DFT results

rutile (TiO2), Co_Ti | DD-RSH-CAM | nearest-neighbor Co-O distance (charge state -3) 2.08 Å | distance of the Co atom from the lattice site, charge -3 0.00 Å
regular Ge-Ge bond plus O near the GeO2-on-Ge(001) interface, 1.1 Å from interface 1 on the Ge side | HISS (remark: one site in one model; not checked against measurements) | energy required to remove the O atom to a free neutral atom at fixed defect charge 0 5.09 eV | O binding energy with respect to the isolated atom, Fermi energy at the valence-band edge of Ge (positive if binding is favourable) 5.09 eV | dissociation energy to release a free O atom with the Fermi level at midgap of Ge (positive if bound) 5.09 eV | oxygen binding energy referenced to the free atom for a Fermi level at the germanium conduction band edge (positive when bound) 5.09 eV
reaction MoCp(CO)2(NO)* → MoCp(CO)(NO)* + CO* on Mo(110) precovered with 9.1 CO per nm², supercell area of 1.75 nm² | r2SCAN+rVV10//rev-vdW-DF2 (remark: the same calculation in rev-vdW-DF2 missed its lab check on clean surfaces' barriers; the barrier may be too high, as the path starts above the reactants' lowest state; any barrier to entering the layer is left out) | E_TS relative to the gas-phase reactant -4.18 eV
pre-reaction complex of the gas-phase ligand exchange ReCl5 + SiH3N(CH3)2 → Re(N(CH3)2)Cl4 + SiH3Cl, triplet multiplicity | PBE0-D3(BJ)//ωB97X-D3(BJ) (remark: not checked against measurements; strong spin-orbit coupling is left out) | enthalpy minus the summed enthalpies of the isolated reactants, all at 298 K -74.9 kJ/mol